[TM] trigonal Sn2CaTe3 (P-3m1): mean electron mass = 0.18 m_e
[DFT-LDA] tetragonal SnGa2MgAs4 (I-42m) (remark: doubtful: the gap is so narrow that the bands may be inverted): mean electron mass = 0.02 m_e
[DFT (PBEsol)] orthorhombic Hg2AuBSe2S2 (Pmn21): mean electron mass = 0.21 m_e
[r2SCAN meta-GGA] MgNb2O6 (C2/m) (remark: doubtful): mean electron mass = 1.50 m_e
[HSE06+D3(BJ)] rhombohedral Pt3S4O2 (R3): mean electron mass = 0.49 m_e
[SG4] rhombohedral TaLi3SSe3 (R3m) (remark: doubtful): mean electron mass = 1.73 m_e
[r2SCAN meta-GGA] tetragonal CdSr2O3 (I4/mmm): mean electron mass = 0.34 m_e
[GFN1-xTB (tight binding)] SnSi4C5 (P3m1): mean electron mass = 0.75 m_e